Within WC, a sheet of As2Se3 (+2.4% uniaxial strain along a shortest lattice vector, other dimensions held) is found to have an E_vac − E_CBM of 4.71 eV.
Within MS2, a sheet of CrPSe4 (+6% biaxial strain in its plane) is found to have an E_vac − E_CBM of 5.14 eV.
Within PBE, an atomically thin sheet of CdBrI (+1.6% equibiaxial in-plane strain) (remark: doubtful) is found to have an E_vac − E_CBM of 4.20 eV.
An atomically thin sheet of SnSiS₂Se₂ was studied in PBEsol (remark: doubtful), where its E_vac − E_CBM equals 5.98 eV.
Within RPBE, a sheet of GaS (-1.2% biaxial strain in its plane) is found to have an E_vac − E_CBM of 3.88 eV.
Within r2SCAN, an atomically thin sheet of P (phosphorus) (uniaxial ε = -0.8% along the shortest lattice translation) is found to have an E_vac − E_CBM of 4.23 eV.
Within PBE, a sheet of BiSb3Se2Te4 (+1% uniaxial strain along a shortest lattice vector) is found to have an E_vac − E_CBM of 4.41 eV.
A sheet of Sb2S3 was studied in PBEsol, where its E_vac − E_CBM equals 5.17 eV.
An atomically thin sheet of Mo₃S₅Te (+2% equibiaxial in-plane strain) was studied in HSE06@PBE (remark: doubtful), where its E_vac − E_CBM equals 3.49 eV.
Within PBE, an atomically thin sheet of PTeAsSe₂ (remark: doubtful) is found to have an E_vac − E_CBM of 4.62 eV.
A sheet of GaSbS3 was studied in PBEsol (remark: doubtful), where its E_vac − E_CBM equals 4.54 eV.
Within PBE, an atomically thin sheet of PbI₂ (lead(II) iodide) (-1% equibiaxial in-plane strain) is found to have an E_vac − E_CBM of 3.87 eV.
Within LDA, an atomically thin sheet of YCl₃ (yttrium chloride) is found to have an E_vac − E_CBM of 3.60 eV.
Within HSE06, a sheet of MnBi2Te4 is found to have an E_vac − E_CBM of 3.93 eV.
Within HSE06, an atomically thin sheet of Sn₂SiS₆ is found to have an E_vac − E_CBM of 5.11 eV.
Within HSEsol, an atomically thin sheet of MgP₂SnS₆ is found to have an E_vac − E_CBM of 3.67 eV.
An atomically thin sheet of MgZnCl₄ was studied in PBE, where its E_vac − E_CBM equals 3.45 eV.
A sheet of In4Te2SeS was studied in PBEsol, where its E_vac − E_CBM equals 4.11 eV.
Within PBE, an atomically thin sheet of GeSb₂Se₂Te₂ (-0.75% equibiaxial in-plane strain) (remark: doubtful) is found to have an E_vac − E_CBM of 5.10 eV.
A sheet of SbAsN2 (+2.25% biaxial strain in its plane) was studied in PW91, where its E_vac − E_CBM equals 3.17 eV.
Within LDA, an atomically thin sheet of InSe (indium monoselenide) is found to have an E_vac − E_CBM of 4.46 eV.
Within PBEsol, an atomically thin sheet of Li₃ScGa₂S₆ is found to have an E_vac − E_CBM of 4.54 eV.
Within PBEsol, an atomically thin sheet of Si₃C₅ (-0.8% equibiaxial in-plane strain) (remark: doubtful) is found to have an E_vac − E_CBM of 4.37 eV.
Within PBEsol, an atomically thin sheet of GaSe (gallium selenide) (with the lattice vectors of GaTe) is found to have an E_vac − E_CBM of 4.46 eV.
Within PBE, a sheet of Mo2SSe3 (remark: doubtful) is found to have an E_vac − E_CBM of 3.87 eV.
An atomically thin sheet of HfPtS₂Te₂ (uniaxial ΔL/L_0 = +3% along the in-plane direction orthogonal to a shortest lattice vector) was studied in PBEsol (remark: doubtful), where its E_vac − E_CBM equals 3.87 eV.
An atomically thin sheet of MnBr₂ (manganese bromide) (+1.5% equibiaxial in-plane strain) was studied in r2SCAN, where its E_vac − E_CBM equals 3.86 eV.
An atomically thin sheet of Ge₂SeS was studied in rev-vdW-DF2, where its E_vac − E_CBM equals 3.35 eV.
Within r2SCAN, an atomically thin sheet of ZrS₂ (zirconium disulfide) is found to have an E_vac − E_CBM of 5.23 eV.
Within HSE06, an atomically thin sheet of SnSSe is found to have an E_vac − E_CBM of 5.03 eV.
Within r2SCAN, a sheet of BSb is found to have an E_vac − E_CBM of 4.21 eV.
An atomically thin sheet of HfZrP₂F₂ was studied in PBE (remark: doubtful), where its E_vac − E_CBM equals 4.98 eV.